Ge2HfSi2Ti [#22], (110) facet, t_film = 10.7 Å by PET-OMat-S (machine-learned potential) => surface energy per unit area 1.74 J m-2